According to PBEsol ΔSCF on r²SCAN+rVV10 geometries, a surface Co atom (bonded to 9 Co, and to Si of the adsorbate; level with the adsorbate-free surface's top heavy atom) beside reacted SiI4 (split into Si (on Co) and 4 × I (on Co)) on Co(0001) (clean surface) (coverage 1.19 per nm²) (remark: its lab check passed, but had no case like this; other products may be lower; about the mean of a spin-split line) has a Co 2p3/2 CLS relative to the substrate component of -0.13 eV.
At the RPBE ΔSCF on r²SCAN+rVV10 geometries level, a surface Co atom (bonded to 7 Si, and to Si of the adsorbate; 0.5 Å below the adsorbate-free surface's top heavy atom) beside intact adsorbed SiH3 on Si-terminated bare CoSi2(111) surface (outermost trilayer Si-Co-Si) (coverage 0.91 per nm²) (remark: its lab check passed, but had no case like this) shows a Co 2p3/2 CLS relative to the substrate component of 0.16 eV.